First-principles data

According to GFN1-xTB (tight binding), rutile (TiO2) has a structural energy difference relative to the P3121 form of -120.0 meV/atom.
According to GFN1-xTB (tight binding), CSi3 in P-4m2 has a second-order elastic constant C44 of 89.30 GPa, a Hill-averaged Poisson ratio of 0.278, an estimated Vickers hardness (empirical correlation) of 10.17 GPa, a polycrystalline longitudinal sound velocity of 9.370 km s⁻¹, a speed of sound (shear waves, polycrystal) of 5.198 km s⁻¹ and a Debye temperature from elastic constants of 683.6 K.